DFT results

* tetragonal Cr2B, (001) biaxial strain, ε = +2%: r2SCAN+rVV10 N(E) within ~0.2 eV of EF 0.808 states/eV per atom, strain-induced change in total energy 12.88 meV atom⁻¹, average in-plane stress (σxx + σyy)/2 (tensile > 0) 10.58 GPa
* IrMn3 (space group Pm-3n): DFT (r2SCAN) (remark: not the ground state) N(E) within ~0.2 eV of EF 0.959 states/eV per atom, spin polarization near the Fermi level -39.96 %, maximum atom-resolved spin moment 3.839 μ_B; vs measured: IrMn3 (phase not stated): ordered moment 2.6 μB (for Mn)
* Ti2FeSi2 (space group C2/m): AM05 N(E) within ~0.2 eV of EF 0.566 states/eV per atom
* Pd6SiSb (space group P4/mmm), constrained to the Ni6SiSb lattice: DFT (PBEsol) N(E) within ~0.2 eV of EF 0.249 states/eV per atom